DFT results

trigonal Li2TiBr6 (space group #162)
functional: rev-vdW-DF2
directional harmonic mean hole mass ⟨1/m_h*⟩⁻¹: 0.834 m₀
G_VRH: 9.87 GPa
modulus of elasticity (Hill average): 24.72 GPa
elastic constant C11: 43.89 GPa
elastic constant C12: 12.52 GPa

orthorhombic Fe3CoNi8 (space group #65), biaxially strained by +1.5% in the (001) plane
functional: DFT-HSE06
net magnetization: 1.49 μB per atom